DFT results

| Formula | Symmetry | Functional | Wavenumber of the most intense infrared band [cm-1] | Band strength A of the most intense IR absorption [km/mol] | Infrared intensity sum [km/mol] | ωLO,max [cm-1] |
|---|---|---|---|---|---|---|
| VO(PO4) | C2/m, no. 12 | r2SCAN+rVV10 and r2SCAN | 982 | 2525 | 9452 | 1191 |
| Li9NS3 | Pm-3m, no. 221 | DFT-r2SCAN | 451 | 2655 | 5655 | 559 |
| Ag3SbS3 | P21/c | DFT-r2SCAN | 321 | 205 | 1543 | 346 |
| spodiosite-type Ca2(AsO4)Cl | - | DFT-r2SCAN | 809 | 566 | 3861 | 898 |
| Sc2Zr5O13 | R3, no. 146 | DFT-r2SCAN | 314 | 5055 | 24357 | 755 |
| Sr2YNbO6 | P2_1/c, no. 14 | DFT-r2SCAN | 501 | 1294 | 12376 | 706 |
| KHS2O7 | P2_1/c, no. 14 | DFT-r2SCAN | 2729 | 3320 | 8524 | 2822 |
| BaGa2Ge2O8 | C2/c | DFT-r2SCAN | 771 | 1368 | 7159 | 931 |
| Ba4CaTe5 | R-3m | r2SCAN+rVV10 and r2SCAN | 100 | 581 | 1684 | 194 |
| MgSeO4 | Cmcm, no. 63 | DFT-r2SCAN | 799 | 586 | 2868 | 993 |
| Zr(SeO3)2 | P2_1/c, no. 14 | DFT-r2SCAN | 680 | 2469 | 10020 | 914 |
| PbS3 | P2_1/m, no. 11 | r2SCAN+rVV10 and r2SCAN | 103 | 638 | 1523 | 665 |